Computed values

rev-vdW-DF2 gives the reaction SiI* → I* + Si* on Si-terminated MnP-type RhSi(011) (axes b < a < c) (remark: this method missed its lab check) an activation barrier from the adsorbed reactant of 0.13 eV.